Simulation summary

crystal; symmetry; case; theory; remark; result
ordered Ge₀.₅Si₂Sn₀.₅C₂; #44; (001) biaxial strain, ε_∥ = +3%, ε_⊥ = 0; PBE; doubtful: the k-mesh, or the interpolation on it, may be too coarse; mean density of states in a window of roughly ±0.2 eV centred on E_F 0.140 states/eV per atom
MnCoB₂; #31; +0.8% uniaxial deformation along [100]; MACE-MPA-0 (machine-learned potential); -; volume per atom 8 Å³/atom
Ce2CdHgO6; R32; -; PBEsol; -; electron band mass 2.33 m0
ordered NiSi₀.₇₅Ge₀.₂₅; #6; -; RPBE; -; mean density of states in a window of roughly ±0.2 eV centred on E_F 0.302 states/eV per atom
TiVO₄; #113; -; PBEsol; -; "mean density of states in a window of roughly ±0.4 eV centred on E_F 0.393 states/eV per atom; spin polarization near the Fermi level 80.87 %; largest atomic spin magnetic moment 0.720 μ_B"
SnGeO4; P21/c; -1% biaxial strain in the (001) plane; vdW-DF2; doubtful: the gap is so narrow that the bands may be crossed or inverted; computed E_g^dir 0.414 eV
GaAl₅P₃As₃; #156; biaxial ε_∥ = +2%, (0001) plane; r²SCAN; -; volume per atom 22 Å³/atom
HfSn3O8; I-42m; -; r²SCAN; -; computed E_g^dir 2.657 eV